Calculated properties

formula  system  functional  remark  Zn 2p3/2 BE (vs. E_vac of the adsorbate-free surface, one-point calibration to experiment) [eV]
hydroxylated wurtzite ZnO(0001) (5.6 bridging OH/nm²)  surface Zn atom (bonded to 4 O; 1.4 Å below the adsorbate-free surface's top heavy atom) beside intact adsorbed ZnEt2, areal coverage of 0.92 per square nanometer  r2SCAN ΔSCF on r2SCAN+rVV10 geometries  its lab check passed, but had no case like this; the slab has an unscreened polarization field; the slab's own field lowers the top's lines by roughly 0.2 eV against the substrate's; its calibration, in a metal, may not carry over; at best metastable, as a reacted form is lower; a bond of the surface opens  1024.54